Calculated properties

PdCu2FeN [P4/mmm] was studied in PBE, where its volume per atom equals 11.7 Å³ per atom.
Within PBEsol, a neutral V(Sb) center in ThSbSe [P4/nmm] (24-atom simulation cell, with respect to the elemental phases) (remark: doubtful) is found to have an E_f of 1.02 eV.